DFT results

Crystal & Symmetry & Functional & Result \\
\hline
Mg2Pt2In & C2/c & r2SCAN & quadrupole coupling size (In) 315 MHz; highest NQR line (In) 52.5 MHz \\
LiYb(CO3)2 & C2/c & r2SCAN & net moment 0.0 μB/atom \\
cubic YCo$_{4}$Ga & F$\bar{4}$3m, no. 216 & r2SCAN & absorption of a small sphere in water (400 to 700 nm) 15 μm²/μm³; absorption of a small sphere in water (700 to 1350 nm) 5.5 μm²/μm³ \\
tetragonal TiIrPt$_{2}$ & P4/mmm, no. 123 & r2SCAN & reflectance (450 nm) 66 %; reflectance (550 nm) 63 %; reflectance (633 nm) 63 %; reflectance (650 nm) 62 % \\
tetragonal LaPdCuGe$_{2}$ & I$\bar{4}$m2, no. 119 & r2SCAN & reflectance (450 nm) 42 %; reflectance (550 nm) 44 %; reflectance (633 nm) 46 %; reflectance (650 nm) 47 % \\
monoclinic IrAgZn$_{4}$ & C2/m, no. 12 & r2SCAN & plasma frequency 6.28 eV; rms Fermi velocity 8.68 ×10⁵ m/s; resistivity times mean free path 11.2 ×10⁻¹⁶ Ω m²; lowest plasma frequency 5.75 eV; highest plasma frequency 6.74 eV; resistivity times mean free path along best axis 9.91 ×10⁻¹⁶ Ω m² \\
K5NaP2 & P63/mmc & r2SCAN+rVV10 & energy above hull 57 meV/atom; cohesive energy 1.94 eV/atom; density 1.68 g/cm³ \\
orthorhombic Bi(SeO$_{3}$)Cl & Pnma, no. 62 & r2SCAN & distance to the next valence band 0.00 eV \\